First-principles data

Formula & System & Method & Remark & Initial-state oxygen 1s core-electron binding energy minus its mean value in the film without defects [eV] & Defect-induced initial-state shift in the O 1s binding energy of the same atom [eV] \\
\hline
In-Ga-Zn oxide (amorphous, 3:1:2 metal atomic ratio) & O atom (bonded to 3 In and 1 Ga; 3.23 Å from the defect) at an O vacancy holding one H (charge -1; as H on metal; the missing O was bonded to 1 In and 2 Zn; nearest metals Zn at 1.8 Å, In at 1.9 Å, Zn at 1.9 Å, In at 3.1 Å and Ga at 3.5 Å) & r2SCAN & not checked against measurements; a learned potential made the glass; it may ionize in a larger cell; metals trap two of the electrons, and in HSE06 such forms are almost never as stable as charge +1; without the cell's charged background, about 0.2 eV higher per unit of positive charge; with the core hole its sign may differ & -0.01 & 0.03 \\